Calculated properties

crystal; case; method; remark; thermodynamically stable charge state for all Fermi levels in the gap of amorphous In2O3 [e]
an O vacancy near the interface of amorphous HfO2 on amorphous In2O3; 5.5 Å into the amorphous HfO2 from interface 2, at a site bonded to 4 Hf; HSE06; "one site in one model; shallow levels aren't counted; a lower structure may be missing"; 2